Calculated properties

compound	symmetry	theory	calculated band-gap energy [eV]
SrAs2S4	P1	GW (G₀W₀@HSE06)	2.8